* S interstitial solute at the 70° (10 -6 -4 1)/(8 -6 -2 -9) asymmetric GB in hcp-Ru, site 3 of 76, sorted from most to least stable with an ML potential, 0.99 solute atoms nm⁻²: r²SCAN + Landauer transport (remark: this method missed its lab check on pure metals' clean boundaries) specific resistance added to the clean boundary's 0.023 fΩ m², specific resistance 0.782 fΩ m², mean electron reflection probability (incident from the (10 -6 -4 1) grain) 52.4 %, mean electron reflection probability (incident from the (8 -6 -2 -9) grain) 58.1 %, Landauer conductance per area 0.7061 ×10¹⁵ S/m²
* H-decorated O vacancy near the interface of amorphous HfO2 on amorphous In2O3, 6.5 Å into the a-In2O3 from interface 1: HSE06 hybrid DFT (remark: one site in one model; not checked against measurements) binding energy (positive if bound) relative to a free H atom (charge +1 before and after) 2.83 eV
* conversion of NH3* + Cl* to NH2* + HCl* on the Si termination of C49-TiSi2(021) (cell axes a < c < b): r²SCAN+rVV10//rev-vdW-DF2 (remark: the same calculation in rev-vdW-DF2 missed its lab check) activation barrier from the separately adsorbed reactants 1.13 eV
* interstitial O2 in amorphous In-Zn-O (In:Zn = 1:5): HSE06 hybrid DFT (remark: a learned potential made the glass; not checked against measurements, and a related check on crystals missed) standard deviation over sites beside voids of the transition level (-1/-2) 0.47 eV
* Mo(110) (clean surface), reaction MoCp2H2 → MoH(C5H5)2* + H* (MoCp2H2 = bis(cyclopentadienyl)dihydridomolybdenum), A = 1.12 nm², P = 10 Pa: transition-state theory on rev-vdW-DF2//r²SCAN+rVV10 (remark: this method missed its lab check on sticking probabilities; a lower path may exist; the product isn't quite the equation's; the saddle may be that of another motion) log10 of the reverse rate constant in s⁻¹ (250 °C) 3.0
* clean tungsten (110) surface, reaction SiH4 → SiH3* + H* (dissociative adsorption), lateral cell area of 1.13 nm²: r²SCAN+rVV10 Bader charge of the reacting W atom at the transition state 0.14 e, Bader charge of the reacting Si atom at the transition state 1.44 e, Bader charge of the reacting H atom at the transition state -0.41 e
* single H atom trapped in an O vacancy in low-density amorphous InGaZnO4 (5.53 g cm⁻³), Ga–H–In bridge in charge state +1, Ga–H 1.58 Å, H–In 2.35 Å, min. H···O separation 2.51 Å: r2SCAN meta-GGA (remark: a learned potential made the glass; this method's wavenumbers just missed their lab check) highest harmonic wavenumber of H 1828 cm-1, Bader charge of H -0.43 e
* Mo/Mo2O5/Mo trilayer of bcc Mo(110) and approximately 7 Å of Mo2O5 quenched from the melt, lowest-energy of 3 small samples, layers listed bottom to top, close-packed rows parallel: RPBE (remark: the same calculation in r2SCAN missed its lab check; a learned potential made the glass; the film has reacted with the leads) rigid work of separation (at the weakest rigid cut) 1.87 J/m², relaxed work of separation (at the weakest rigid cut) 0.66 J/m², rigid work of separation (between the lower Mo and the Mo2O5) 7.51 J/m², rigid work of separation (between the Mo2O5 and the upper Mo) 5.60 J/m²
* hydroxylated α-Al2O3(0001), with 15.3 bridging OH per nm², reaction O-H* + O-GaMe2* → (O)2GaMe* + CH4 (later ligand exchange; following O-H* + GaMe3 → O-GaMe2* + CH4; the grafted Ga is bonded to one O and one OH of the surface), 1.37 nm² cell: rev-vdW-DF2//r²SCAN+rVV10 (remark: r2SCAN+rVV10 missed its lab check on barriers) activation barrier 1.25 eV, reverse barrier (from the adsorbed products) 1.86 eV
* perovskite-structured CaTiO3, Pnma structure fully optimized at 0 GPa, pseudocubic axes chosen so that a ≤ b ≤ c: GGA-PBEsol (remark: the same calculation in PBEsol on the r2SCAN+rVV10 structure missed its lab check; its symmetry isn't settled) optical permittivity along a 6.29, optical permittivity along b 6.32, optical permittivity along c 6.32
* amorphous InGaZnO_x (In/Ga/Zn molar ratio 1/3/6), O atom (neighbours Zn at 2.03 Å (which has 4 O), Zn at 2.03 Å (4 O), In at 2.15 Å (5 O), In at 2.15 Å (4 O); 3.0 Å from the defect) at an O vacancy (charge +1; the missing O was bonded to 3 In and 1 Zn; nearest metals In at 2.3 Å, Zn at 2.5 Å, In at 2.5 Å, In at 2.6 Å and In at 3.0 Å): r2SCAN meta-GGA (remark: not checked against measurements; a learned potential made the glass; it may ionize in a larger cell; this form is never the stable one in HSE06) isotropic ¹⁷O hyperfine coupling -135 MHz, principal ¹⁷O hyperfine value (smallest in size) -123 MHz, principal ¹⁷O hyperfine value (middle in size) -124 MHz, principal ¹⁷O hyperfine value (largest in size) -157 MHz
* gas-phase reaction Cu(hfac)(SMe2) → Cu(hfac) + Me2S, hfac: hexafluoroacetylacetonato: ωB97M(2)//PBE0-D3(BJ) (remark: this method missed its lab check) bond dissociation enthalpy at 298 K 156.5 kJ/mol